Calculated properties

r2SCAN predicts that heavily carbon-doped BAs (F-43m, 1.1×10²¹ dopant atoms/cm³ on 3.12% of the boron sites) (periodically doped with neutral impurities, r2SCAN cell parameters from before doping, excluding SOC) (remark: not checked against measurements) has an EV(doped) − EV(undoped) with the host cores aligned of -0.069 eV, a Bloch spectral weight of the VB edge of 99 %, a C contribution to the valence band maximum of 1.5 %, a shift of the conduction band minimum on doping, referenced to the host atomic cores of -0.120 eV, a spectral weight retained by the conduction band edge of 91 % and a CBM weight on C of 6.0 %.
PBEsol on HSE06 geometries gives a defect pair of Ca incorporated on the Ga sublattice and In incorporated on the Ga sublattice in hexagonal gallium mononitride (charge +1, spin 1, about Cs symmetry, nucleus: Ga with 4 N at 1.93 to 1.96 Å, 1.96 Å from the atom with the most spin, mean of 2 alike) an e²qQ/h for ⁶⁹Ga of 13.4 MHz and a net spin within the atom's Voronoi cell of -0.002 electrons.
PBEsol + non-self-consistent spin-orbit coupling on rescaled r²SCAN geometries gives a free-standing 1.12 nm thick (110) film of Mo3Si [Pm-3n] (13 atomic layers, both faces Si-terminated, 300 K, current along [1-10]) (remark: not checked against measurements) a ballistic conductance per width G/W at -0.2 eV relative to the Fermi level of 5.65 G₀/nm, a ballistic conductance per width G/W at -0.1 eV relative to the Fermi level of 5.81 G₀/nm, a ballistic conductance per width G/W at +0.1 eV relative to the Fermi level of 6.04 G₀/nm and a ballistic conductance per width G/W at +0.2 eV relative to the Fermi level of 6.71 G₀/nm.
r²SCAN+rVV10//rev-vdW-DF2 gives SiH₄(ads) → SiH₃(ads) + H(ads) on acetylacetonate-covered Mo(110) (1.7 ligands/nm²) (1.75 nm² cell, acac: acetylacetonate) (remark: the same calculation in rev-vdW-DF2 missed its lab check on clean surfaces' barriers; the layer rearranges into a higher form than its reference, and a lower one may exist; an adsorbed state may be short-lived; it may split as it lands; the search may have missed a lower arrangement of the layer; no saddle, as the path falls straight to the products) a maximum energy along the proposed reaction path, relative to the adsorbed reactant of 0.08 eV.